First-principles data

Formula & Case & Theory & Remark & Result \\
\hline
butanal adsorbed on hydroxylated monoclinic HfO2(-111), with 2.3 terminal OH and 2.3 bridging OH per nm² & coverage 0.76 per nm², intact & r2SCAN+rVV10 & a bond of the surface opens & slab deformation energy 1.50 eV; adsorbate contribution to the deformation energy 1.70 eV; E_int between the deformed adsorbate and surface -4.75 eV; change in nonlocal dispersion energy on adsorption -0.38 eV \\
the gas-phase reaction Al(CH3)Cl2 → AlCl2 + CH3 & - & r2SCAN-D4//PBE0-D3(BJ) & not checked against measurements & ΔH_rxn at 298 K 323.3 kJ mol⁻¹ \\
the gas-phase reaction TaF4(NEt2) → TaF4 + NEt2 & - & ωB97M-V//PBE0-D3(BJ) & not checked against measurements & ΔH_diss(298 K) of the bond 352.1 kJ mol⁻¹; free energy change ΔG for the reaction at 298 K, 1 bar 295 kJ mol⁻¹; free energy change ΔG for the reaction at 500 K, 1 bar 255 kJ mol⁻¹; free energy change ΔG for the reaction at 700 K, 1 bar 215 kJ mol⁻¹ \\
amorphous phase of In-Ga-Zn-O with 4:2:3 cation stoichiometry & In atom (neighbours O at 2.08, 2.18, 2.27, 2.30, 2.50 and 2.60 Å; H at 1.84 Å; nearest metal Ga at 3.06 Å; 1.84 Å from the defect) at an O vacancy holding one H (charge -1; as H on metal; the missing O was bonded to 2 In and 1 Ga; nearest metals In at 1.9 Å, In at 2.1 Å, Ga at 2.9 Å, In at 3.1 Å and Ga at 3.2 Å) & HSE06 on r2SCAN geometries & such values missed their lab check, which had only other elements; a learned potential made the glass; it may ionize in a larger cell; metals trap two of the electrons, and in HSE06 such forms are almost never as stable as charge +1; includes a lasting rearrangement of the glass & indium-115 quadrupolar coupling C_Q -232 MHz; electric field gradient asymmetry parameter 0.55 \\
clean 2×1-reconstructed Si(001) surface & band of the bend of SiH bonded to C and two Si (mixed with the skeletal bend at C bonded to four Si; C-Si stretch of SiH2 bonded to C and Si; the highest in wavenumber of 3 such; one mode per cell) at the reacting site after the step Si2H6(g) → Si2H5* + H* (at the two atoms of one dimer (bare Si and bare C)), 2.4 nm² cell & r2SCAN+rVV10 & the product may have lower forms & harmonic vibrational frequency 826 cm-1 \\
removal of one fluorine atom from an isolated ZrF(NH₂) molecule to leave Zr(NH₂) & - & PBE0-D3(BJ)//ωB97X-D3(BJ) & not checked against measurements; a ground state's spin is unsure & BDE at 0 K 6.72 eV \\
Ir_4 cluster on the clean α-Al₂O₃(0001) surface & unreacted with the surface & r2SCAN+rVV10 & this method missed its lab check; the flat form isn't level & energy of the heaped or upright form less the flat-lying form 0.21 eV \\
Na single atom on pristine 2D hexagonal bilayer SiO₂, free-standing & where it lands & r2SCAN+rVV10 & - & Na Bader charge 0.73 e; Na magnetic moment (Hirshfeld) 0.23 μB; net magnetic moment (spin) 1 μB; shortest Na-O distance 2.73 angstrom; shortest Na-Si distance 3.38 angstrom \\
wurtzite GaN with Sc on 33.3% of the cation sites & (0001) film at -3% biaxial strain, one quasi-random Ga32Sc16N48 cell, single domain & r2SCAN+rVV10 & not checked against measurements & piezoelectric stress coefficient e33 0.81 C/m2; piezoelectric stress coefficient e31 -0.66 C/m2; piezoelectric stress coefficient e15 -0.46 C/m2; piezoelectric stress constant e31,f of a clamped thin film -1.02 C/m2 \\
formation of the NbO(OH)⁺/OH⁻ ion pair in electron collisions with free NbO(OH)₂ molecules & - & PBE0-D3(BJ)//ωB97X-D3(BJ) & not checked against measurements & 0 K thermochemical threshold energy 10.97 eV \\
the gas-phase dissociative electron attachment e⁻ + AlCl(OMe) → Al(OMe) + Cl⁻ & - & PBE0-D3(BJ)//ωB97X-D3(BJ) & not checked against measurements & 0 K thermochemical threshold energy -0.45 eV \\
isolated neutral Ne–Re atom pair & lowest electronic state found, classical scattering by the repulsive part of the potential, Ne striking Re at rest, by laboratory energy & scalar-relativistic r2SCAN & not checked against measurements & nuclear stopping cross-section Sn(E) at E = 111 eV 65.2 eV Å²; nuclear stopping cross-section Sn(E) at E = 333 eV 116 eV Å²; nuclear stopping cross-section Sn(E) at E = 1108 eV 203 eV Å²; nuclear stopping cross-section Sn(E) at E = 3325 eV 305 eV Å² \\